Simulation summary

clean CoSi2(111) (Si-Co-Si trilayer at the surface) after uptake of 3.6 O/nm², 1.10 nm² surface cell; r2SCAN+rVV10 (remark: a rebuilt layer, which a real surface needn't reach); Φ 5.40 eV; ΔΦ relative to the unmodified surface 0.07 eV